Calculated properties

Formula & Symmetry & Method & Remark & Result \\
\hline
Sr2ScPd3Sn4 & P-4m2 & r2SCAN & - & B0 72 GPa \\
La6SnAs2Se3 & C2/m & r2SCAN+rVV10 & - & reflectivity at 450 nm 31 %; reflectivity at 550 nm 27 %; reflectivity at 633 nm 25 %; reflectivity at 650 nm 25 % \\
YSiS3 & P2_1/c, no. 14 & r2SCAN & - & average Bader volume of Y 15.1 Å³; average Bader volume of Si 7.9 Å³; average Bader volume of S 28.0 Å³ \\
AcGaHfO5 & C2/c, no. 15 & r2SCAN shifted to the HSE06 gap & - & n (λ = 589 nm, E at 17° to a) 1.92; refractive index at 589 nm at 39° to the c axis 1.95; b-axis refractive index at 589 nm 1.96 \\
CsFe2AuBr8 & C2/m, no. 12 & r2SCAN+U+rVV10 & - & cell volume per atom 34.5 Å3/atom \\
ScZr2GaC & P4/mmm, no. 123 & r2SCAN & - & size of the Zr NMR quadrupolar coupling CQ 113 MHz; Zr NQR frequency ν_NQR (highest line) 33.7 MHz; principal component of the electric field gradient at the gallium site -0.46 ×10²¹ V/m²; gallium electric field gradient (EFG) asymmetry parameter 0.00; size of the Ga NMR quadrupolar coupling CQ 1.89 MHz; Ga NQR frequency ν_NQR (highest line) 0.946 MHz \\
Mg4Ag2Au3 & C2/m, no. 12 & r2SCAN & - & density of states at the Fermi level with spin-orbit coupling 0.28 per eV per atom \\
Ni2Pt3Cu3 & Immm & r2SCAN & - & cell volume per atom 12.8 Å3/atom \\
Ti5Co4Ag & P4/mmm, no. 123 & r2SCAN & - & normalized volume derivative of the magnetic moment, (V/M)(dM/dV) 1.61; inverse volume compressibility 146 GPa \\
Mg4Pd2GaAl & P-6m2, no. 187 & r2SCAN & - & B0 80 GPa \\
K3IBrCl & P2_1/m, no. 11 & r2SCAN+rVV10 & - & density of states effective mass for electrons 0.40 mₑ; conduction-band effective DOS at 300 K 6.3e+18 cm⁻³; energy separation between the two lowest conduction bands 1.15 eV; effective hole mass 1.7 mₑ; mdh* 3.8 mₑ; effective density of states in the valence band at 300 K 1.8e+20 cm⁻³ \\
Sr2PtGa2 & C2/m, no. 12 & r2SCAN & - & strontium 4d density of states at the Fermi energy per eV per strontium atom 0.43; platinum 5d density of states at the Fermi energy per eV per platinum atom 0.27; gallium 4s density of states at the Fermi energy per eV per gallium atom 0.037; gallium 4p density of states at the Fermi energy per eV per gallium atom 0.84 \\
Mn6O7F5 & P1, no. 1 & r2SCAN+U & - & magnetization 1.41 T \\
Y3Rh8In & R3m & r2SCAN & - & modulus of rigidity (G) 62.3 GPa; Young's modulus of elasticity 166 GPa; Poisson's coefficient ν 0.34; volumetric mass density 9.64 g/cm3; inverse volume compressibility 168 GPa; universal anisotropic index 0.21 \\
VCr6Mn2 & C2/m, no. 12 & r2SCAN & - & ωp 2.24 eV; square root of the mean-square Fermi velocity 1.97 ×10⁵ m/s; ρ0λ product 23.0 ×10⁻¹⁶ Ω m²; minimum plasma frequency 1.61 eV; maximum plasma frequency 2.53 eV; resistivity–mean free path product along the best axis 16.5 ×10⁻¹⁶ Ω m² \\
NiV2O6 & P4_2/mnm, no. 136 & r2SCAN+U & - & principal component of the electric field gradient at the nickel site -1.02 ×10²¹ V/m²; nickel electric field gradient (EFG) asymmetry parameter 0.87; size of the Ni NMR quadrupolar coupling CQ 3.98 MHz; Ni NQR frequency ν_NQR (highest line) 2.23 MHz; principal component of the electric field gradient at the vanadium site 3.07 ×10²¹ V/m²; vanadium electric field gradient (EFG) asymmetry parameter 0.45 \\
Rb2Pb2PaS6 & C2/m, no. 12 & r2SCAN+rVV10 & - & cell volume per atom 30.7 Å3/atom \\
Cs2LiAcCl6 & Fm-3m, no. 225 & r2SCAN+rVV10 & - & enthalpy of formation -2.52 eV atom⁻¹ \\
KInP & C2/m, no. 12 & r2SCAN+rVV10 & - & VB1–VB2 splitting 0.67 eV \\
CoNiPt6 & P4/mmm, no. 123 & r2SCAN & - & reflectivity at 450 nm 71 %; reflectivity at 550 nm 71 %; reflectivity at 633 nm 71 %; reflectivity at 650 nm 71 % \\
Mg7PdIn2 & C2/c, no. 15 & r2SCAN & - & minimum Mg–Pd interatomic distance 2.62 angstrom; minimum Mg–In interatomic distance 2.91 angstrom \\
MgRh2Ga5 & Immm, no. 71 & r2SCAN & - & second-order elastic constant C11 77.3 GPa; second-order elastic constant C12 74.7 GPa; second-order elastic constant C13 87.4 GPa; second-order elastic constant C22 211 GPa; second-order elastic constant C23 94.2 GPa; second-order elastic constant C33 190 GPa \\
Li4RhZrO6 & C2, no. 5 & r2SCAN & - & effective density of states in the valence band at 300 K 2.1e+20 cm⁻³; valence-band separation Ev1 − Ev2 within the VBM spin channel 0.13 eV; energy separation between the spin-up and spin-down valence-band maxima 0.21 eV \\
Y3GaTe2 & Immm, no. 71 & r2SCAN+rVV10 & - & average Bader charge of Y 1.66 e; average Bader charge of Ga -2.05 e; average Bader charge of Te -1.47 e \\
Ti3NSe & Cmcm, no. 63 & r2SCAN & - & N(EF) 0.71 per eV per atom \\
Cs2NaSmBr6 & Fm-3m, no. 225 & r2SCAN+rVV10 & - & cell volume per atom 36.2 Å3/atom \\
Ca2VWO6 & I4/m & r2SCAN+U & - & principal component of the electric field gradient at the calcium site -4.14 ×10²¹ V/m²; calcium electric field gradient (EFG) asymmetry parameter 0.02; size of the Ca NMR quadrupolar coupling CQ 4.08 MHz; Ca NQR frequency ν_NQR (highest line) 0.874 MHz; principal component of the electric field gradient at the vanadium site -6.94 ×10²¹ V/m²; vanadium electric field gradient (EFG) asymmetry parameter 0.08 \\
GdYCu2O2Te2 & P4mm, no. 99 & r2SCAN & - & Cu 3d orbital occupancy per atom 9.8; occupied Cu 3d band centre relative to the VBM -2.52 eV; O 2p orbital occupancy per atom 4.9; occupied O 2p band centre relative to the VBM -4.61 eV; Te 5s orbital occupancy per atom 1.7; occupied Te 5s band centre relative to the VBM -11.91 eV \\
CaNiSi2 & Cmcm & r2SCAN & metallic, and in good metals electrons carry most of the heat & electronic thermal conductivity LσT at 300 K (Wiedemann–Franz) 39 W m⁻¹ K⁻¹; Pugh ratio (K/G) 1.73; longitudinal wave velocity 6.84 km/s; S-wave velocity VS 3.91 km/s; mean sound velocity vm 4.35 km/s; Debye temperature θD 506 K; κph,min 1.3 W m⁻¹ K⁻¹ \\
KLi2Cu3As2 & R-3m, no. 166 & r2SCAN & - & r²SCAN energy gap without spin-orbit interaction 0.39 eV \\
La4CoRu & P2_1/c, no. 14 & r2SCAN & - & Ru 4d orbital occupancy per atom 7.4; barycentre of the filled part of the Ru 4d band referenced to the Fermi energy -2.04 eV \\
Ni3Pt & C2/m, no. 12 & r2SCAN & - & ωp 6.09 eV; square root of the mean-square Fermi velocity 4.83 ×10⁵ m/s; ρ0λ product 7.53 ×10⁻¹⁶ Ω m²; minimum plasma frequency 5.10 eV; maximum plasma frequency 6.87 eV; resistivity–mean free path product along the best axis 6.17 ×10⁻¹⁶ Ω m² \\